First-principles data

Mn2Ga2S5 [P-3m1] (ferromagnetically ordered) was studied in r²SCAN+rVV10, where its net magnetic moment μ equals 1.1 Bohr magnetons per atom.

FePtNi4 [Cmmm] (under biaxial strain of +4.5% in the (100) plane) was studied in DFT (PBEsol), where its net magnetic moment μ equals 1.0 Bohr magnetons per atom.

Within DFT (PBEsol), CsNiRhCl6 [P-31m] is found to have a net magnetic moment μ of 0.2 Bohr magnetons per atom.

LuVNO [P4/mmm] was studied in TPSS, where its net magnetic moment μ equals 0.0 Bohr magnetons per atom.

Ti2PtAl3 [P63/mmc] (ε_biax = +3% in the (0001) plane, all other strains zero) was studied in MS-B86bl (remark: doubtful), where its net magnetic moment μ equals 0.5 Bohr magnetons per atom.

Within r2SCAN meta-GGA, thortveitite-type manganese pyroarsenate (spins antiparallel between neighbouring (100) planes) is found to have a net magnetic moment μ of 0.0 Bohr magnetons per atom.

CaMn2P2 [I4/mmm] (-0.5% biaxial strain in the (001) plane) was studied in r2SCAN meta-GGA, where its net magnetic moment μ equals 0.6 Bohr magnetons per atom.

FeCoB2 [Amm2] (under biaxial strain of +1% in the (100) plane) was studied in DFT (PBEsol) (remark: doubtful: a reported test of magnetic order or of stability may not show what is said of it), where its net magnetic moment μ equals 0.2 Bohr magnetons per atom.

CsKUBr6 [F-43m] was studied in HSE06 hybrid DFT, where its net magnetic moment μ equals 0.2 Bohr magnetons per atom.

Within HSE06 hybrid DFT, NiGaF6 [R-3] (spins antiparallel between neighbouring (10-11) planes) is found to have a net magnetic moment μ of 0.0 Bohr magnetons per atom.

Within SCAN, Mo2IrO6 [P-3m1] (2.5 GPa) (remark: not the ground state) is found to have a net magnetic moment μ of 0.4 Bohr magnetons per atom.

Within AM05+SOC, ScFeSb [P63mc] is found to have a net magnetic moment μ of 0.5 Bohr magnetons per atom.

Mo3VS8 [P-6m2] (under biaxial strain of +0.75% in the (0001) plane) was studied in HSE06+D3(BJ), where its net magnetic moment μ equals 0.1 Bohr magnetons per atom.

Within DFT (PBEsol), NaBaVF6 [P312] (under biaxial strain of +0.5% in the (0001) plane) is found to have a net magnetic moment μ of 0.2 Bohr magnetons per atom.

Cs2UI6 [Fm-3m] was studied in PBEsol+SOC, where its net magnetic moment μ equals 0.2 Bohr magnetons per atom.

Eu3SnSeTe3 [R3m] was studied in HISS, where its net magnetic moment μ equals 2.6 Bohr magnetons per atom.